First-principles data

BaLa2O4 (space group Cmcm) (+1.5% uniaxial strain along [100]) was studied in DFT (r2SCAN), where its conduction-band effective mass equals 0.77 mₑ.
Pb<sub>2</sub>Cd<sub>2</sub>SnSe<sub>5</sub> (space group P-1) (external pressure of 2 GPa) was studied in SG4, where its conduction-band effective mass equals 0.30 mₑ.
BaSrSnS<sub>4</sub> (space group I4mm) was studied in DFT (r2SCAN), where its conduction-band effective mass equals 0.44 mₑ.
Lu<sub>2</sub>ScAlO<sub>6</sub> (space group C2/m) (+1.5% uniaxial deformation along [010]) was studied in DFT-PBEsol, where its conduction-band effective mass equals 0.54 mₑ.
YLuLa<sub>2</sub>O<sub>6</sub> (space group P-3m1) was studied in SCAN, where its conduction-band effective mass equals 0.51 mₑ.
Within DFT-PBEsol, Cu<sub>4</sub>ScInAl<sub>2</sub>S<sub>4</sub>Se<sub>4</sub> (space group C2) is found to have a conduction-band effective mass of 0.16 mₑ.
Sr<sub>3</sub>AsClBr<sub>2</sub> (space group P4/mmm) (ε<sub>biax</sub> = +1% in the (001) plane, all other strains zero) was studied in LAK, where its conduction-band effective mass equals 0.43 mₑ.
Within HSE12s, a sheet of Mo2S2SeTe (+0.8% biaxial strain in its plane) is found to have a conduction-band effective mass of 0.45 mₑ.
Within SCAN, CoTeI (space group P21/m) (remark: doubtful) is found to have a conduction-band effective mass of 0.75 mₑ.
BiMoN3 (space group Ama2) was studied in DFT-PBEsol, where its conduction-band effective mass equals 0.39 mₑ.
Within HSE06+D3, C<sub>4</sub>O<sub>2</sub>Se<sub>4</sub> (space group P2<sub>1</sub>/c) (lattice parameters set to C<sub>4</sub>O<sub>2</sub>S<sub>4</sub> values) is found to have a conduction-band effective mass of 2.51 mₑ.
Cs<sub>2</sub>CdPH (space group P2<sub>1</sub>/m) was studied in hybrid DFT (HSE06), where its conduction-band effective mass equals 0.43 mₑ.
Cs<sub>2</sub>ZnCdAs<sub>2</sub> (space group P-4m2) was studied in M11-L, where its conduction-band effective mass equals 0.22 mₑ.
Within PBEsol+D3, SnSSe (space group Ima2) (remark: doubtful: it relaxed to a cell whose proportions differ from the given one's by over 8%) is found to have a conduction-band effective mass of 0.50 mₑ.
Within DFT (r2SCAN), InSiTe<sub>3</sub> (space group C2/m) is found to have a conduction-band effective mass of 0.52 mₑ.
KRb3Li4Te4 (space group P-1) was studied in PBEsol+D4, where its conduction-band effective mass equals 0.23 mₑ.